## TmAlO3 [Pnma]
r²SCAN results
E_form: -3.7 eV per atom

## BiNiSe [P213]
r²SCAN results
E_form: -0.2 eV per atom

## Na2SiO3 [Cmc21, No. 36]
r²SCAN results
E_form: -2.6 eV per atom
lab value: formation enthalpy -1554.9 kJ/mol (298 K)

## Ba6Lu2W3O18 [R-3m]
HSE results
E_form: -2.9 eV per atom

## Cu3Te2Se [Imm2, No. 44]
r²SCAN+rVV10 results
E_form: -0.1 eV per atom

## ordered Mg0.25Cd0.75S [P-43m, No. 215]
r²SCAN results
E_form: -1.0 eV per atom

## SrMg8Hg16Cd7S32 [I-42m, No. 121]
HSEsol results
E_form: -0.7 eV per atom

## Ni5(SeO3)4Br2 [P-1, No. 2]
r²SCAN+U results
E_form: -1.0 eV per atom

## BiIn3S2 [I4/mmm]
r²SCAN+rVV10 results
E_form: -0.4 eV per atom

## Pb8Ti7ReO24 [Pm-3m]
HSE results
E_form: -2.2 eV per atom

## In27As26N [P1, No. 1]
HSE results
E_form: -0.3 eV per atom

## Li3PS4 [Pmn21, No. 31]
r²SCAN results
E_form: -1.1 eV per atom

## HfVO4 [C2/m, No. 12]
r²SCAN results
E_form: -3.2 eV per atom

## In3Se4 [R-3m, No. 166]
r²SCAN+rVV10 results
E_form: -0.7 eV per atom

## MgNi2Si2 [Cmcm, No. 63]
r²SCAN results
E_form: -0.4 eV per atom

## Hf35Cu [P-6m2, No. 187], spin-paired calculation
r²SCAN results
E_form: 0.0 eV per atom